DFT results

| crystal | space group | system | functional | result | lab value |
|---|---|---|---|---|---|
| Co2P | Fm-3m | - | r2SCAN | density 7.43 g/cm³; energy above competing phases -95 meV/atom; cohesive energy 4.73 eV/atom; states at Fermi level 0.44 per eV per atom | Co2P (Pnma): density = 7.55 g/cm³ (theoretical density) |
| Sr5Cr2N6 | C2/c | - | r2SCAN | density 4.70 g/cm³; energy above competing phases 67 meV/atom; cohesive energy 4.40 eV/atom | - |
| Al3SbTe2 | P3m1 | - | r²SCAN+rVV10 | density 4.13 g/cm³; energy above competing phases 35 meV/atom; cohesive energy 3.51 eV/atom | - |
| TaW₂ | Cmcm | - | r2SCAN | density 18.44 g/cm³; energy above competing phases 30 meV/atom; cohesive energy 8.05 eV/atom; states at Fermi level 0.44 per eV per atom | - |
| Pd2AuGe | Pnma | - | r2SCAN | density 12.41 g/cm³; cohesive energy 4.16 eV/atom; states at Fermi level 0.339 per eV per atom | - |
| CNZr₂ | Fd3̄m | - | r2SCAN | density 6.88 g/cm³; energy above competing phases 8 meV/atom; cohesive energy 7.47 eV/atom; states at Fermi level 0.25 per eV per atom | - |
| Cs4SnTe2Se2 | Pnma | - | r2SCAN | density 4.13 g/cm³; energy above competing phases -19 meV/atom; cohesive energy 2.91 eV/atom | - |
| HfN₆Ta₂Zr | Amm2 | - | r2SCAN | density 10.71 g/cm³; energy above competing phases 18 meV/atom; cohesive energy 7.19 eV/atom; states at Fermi level 0.03 per eV per atom | - |
| O₂Ti | P1̄ | - | r2SCAN | density 3.83 g/cm³; energy above competing phases 84 meV/atom; cohesive energy 6.70 eV/atom | O2Ti (phase not stated): cohesive energy = 6.62 eV per atom; O2Ti (tetragonal): density = 4.24 g/cm³ (X-ray) |
| Ge₂Ir₂La | P4/nmm | - | r2SCAN | density 11.87 g/cm³; energy above competing phases -62 meV/atom; cohesive energy 6.05 eV/atom; states at Fermi level 0.52 per eV per atom | - |
| CsNiO₉V₃ | P6̄c2 | - | r2SCAN | density 3.56 g/cm³; energy above competing phases 2 meV/atom; cohesive energy 5.58 eV/atom | - |
| BiO₆RuSr₂ | C2/m | - | r2SCAN | density 6.75 g/cm³; energy above competing phases 35 meV/atom; cohesive energy 4.95 eV/atom | - |
| MgO₅Zr₂ | Cmcm | - | r2SCAN | density 4.42 g/cm³; energy above competing phases 56 meV/atom; cohesive energy 6.90 eV/atom | - |
| BPd₆Y₂ | Fm3̄m | - | r2SCAN | density 9.43 g/cm³; energy above competing phases 5 meV/atom; cohesive energy 5.18 eV/atom; states at Fermi level 1.07 per eV per atom | - |
| Co₁₂Pt₁₇ | I4̄3m | - | r2SCAN | density 16.78 g/cm³; energy above competing phases 69 meV/atom; cohesive energy 5.36 eV/atom; states at Fermi level 0.71 per eV per atom | - |
| AsNi₉Si₂ | P4/mmm | - | r2SCAN | density 8.56 g/cm³; energy above competing phases 22 meV/atom; cohesive energy 4.84 eV/atom; states at Fermi level 0.37 per eV per atom | - |
| HNi₄Si₆Zn₂ | Cmm2 | spin polarisation off | r2SCAN | density 5.48 g/cm³; cohesive energy 4.20 eV/atom; states at Fermi level 0.238 per eV per atom | - |
| Gd4NiHf2O12 | P-1 | - | r2SCAN | density 8.51 g/cm³; energy above competing phases 66 meV/atom; cohesive energy 6.83 eV/atom | - |
| IrNi₁₂Pt₃Sc₆Si₇ | R3m | - | r2SCAN | density 8.26 g/cm³; energy above competing phases 30 meV/atom; cohesive energy 5.55 eV/atom; states at Fermi level 0.54 per eV per atom | - |
| C₂₇SmTa₂₆ | Cm | - | r2SCAN | density 13.88 g/cm³; energy above competing phases 124 meV/atom; states at Fermi level 0.28 per eV per atom | - |
| AlMoSi | Fdd2 | - | BEEF-vdW | density 5.81 g/cm³; energy above competing phases 22 meV/atom; states at Fermi level 0.60 per eV per atom | - |
| CuIn₂PS₂ | I4̄m2 | - | r2SCAN | density 4.73 g/cm³; energy above competing phases 16 meV/atom; cohesive energy 3.53 eV/atom | - |
| B₅Mo₃Nb | I4₁/amd | - | r2SCAN | density 8.08 g/cm³; energy above competing phases 15 meV/atom; cohesive energy 6.62 eV/atom; states at Fermi level 0.35 per eV per atom | - |
| HfInIrRu | P4₂/mmc | - | r2SCAN | density 14.61 g/cm³; energy above competing phases 14 meV/atom; cohesive energy 6.23 eV/atom; states at Fermi level 0.17 per eV per atom | - |
| Li₂MgSeSiTe₃ | Pc | - | r2SCAN | density 3.77 g/cm³; energy above competing phases 8 meV/atom; cohesive energy 3.21 eV/atom | - |
| GeLi₂S₄Tl₂ | C222 | - | r2SCAN | density 4.72 g/cm³; energy above competing phases 19 meV/atom; cohesive energy 3.40 eV/atom | - |
| O₄₈RhTi₂₃ | Cm | - | r²SCAN+U | density 3.80 g/cm³ | - |
| Bi17Se2 | R-3m | - | r²SCAN+rVV10 | density 9.51 g/cm³; energy above competing phases 14 meV/atom; cohesive energy 2.63 eV/atom; states at Fermi level 0.22 per eV per atom | - |
| Ni2VSn | Cmcm | - | r2SCAN | density 7.63 g/cm³; cohesive energy 4.36 eV/atom; states at Fermi level 0.511 per eV per atom | - |
| GeLaNi₂Sb | P4/nmm | - | r2SCAN | density 8.06 g/cm³; energy above competing phases 8 meV/atom; cohesive energy 4.69 eV/atom; states at Fermi level 0.45 per eV per atom | - |
| LiMgSb | P4₂/mmc | - | r²SCAN+rVV10 | density 3.52 g/cm³; energy above competing phases 17 meV/atom; cohesive energy 2.74 eV/atom | - |
| Ca2Cd2P2Se | R-3m | - | r2SCAN | density 4.50 g/cm³; energy above competing phases 3 meV/atom; cohesive energy 3.41 eV/atom | - |